DFT results

formula  space group  system  method  result
AlMoB4  P-3m1, #164  -  PET-OMat, on slabs that it relaxed and DFT didn't  weighted surface energy of the Wulff shape (slabs relaxed by MLIP only) 1.44 J/m^2; A_hkl/A_total of the dominant {hkl} form in the Wulff construction (MLIP-only slab relaxation) 43 %; flatness of the Wulff polyhedron from surface slabs optimised solely by an ML potential 1.89; equilibrium crystal shape (ECS) elongation from MLIP-only slab relaxations 1; Wulff particle sphericity Ψ (slabs relaxed by MLFF only) 0.86
Al5Be4B11O28  P2, #3  start: r²SCAN  G₀W₀@r²SCAN  smallest direct quasiparticle gap from G0W0 on top of r2SCAN 10.55 eV; energy difference between the lowest direct and fundamental quasiparticle gaps (G₀W₀, r²SCAN starting point) 0.00 eV